Crystal	Case	Method	Remark	Result
methylated amorphous SiO2 (a model of SiOCH), with 2.8 Si-CH3 and 1.4 OH per nm², carrying the product of O-H* + Ru(cymene)(chd) → O-Ru(cymene)(chd·H)*	reaction Ru(cymene)(chd·H)* + H2 → RuH(cymene)* + chd·H2, 1.45 nm² cell, gas at 10 Pa	transition-state theory on ωB97M-V//r2SCAN+rVV10	not checked against measurements; a higher saddle may lie on the way; a lower path may exist; one patch of a glass that a learned potential made; the slab may have a lower form	log10 of net reaction events per site per second at 150 °C, disregarding competing reactions -5.0; log10 of net reaction events per site per second at 250 °C, disregarding competing reactions -3.4; log10 of net reaction events per site per second at 350 °C, disregarding competing reactions -2.2; log10 of net reaction events per site per second at 450 °C, disregarding competing reactions -1.4
non-crystalline Si3N4 with 4.3 surface NH2 and 4.3 surface NH per square nanometer	reaction [C2H3O2]* + MoOF4 → F* + [C2H3O2]MoOF3 at a full inhibitor layer of acetic acid (bound by AcOH + NH2* → C2H3O2* + NH3; 4.3 per nm²), less one molecule per cell,, supercell area 1.16 nm², p_gas = 10 Pa	transition-state theory on optB88-vdW//r2SCAN+rVV10	not checked against measurements; from a constrained structure, not a true saddle; its edge-sharing tetrahedra may be unusually reactive; one patch of a glass that a learned potential made; the slab has a lower form; with estimated vibrations	log10 of net reaction events per site per second at 250 °C, disregarding competing reactions -5.2; log10 of net reaction events per site per second at 400 °C, disregarding competing reactions -4.0; log10 of net reaction events per site per second at 550 °C, disregarding competing reactions -3.2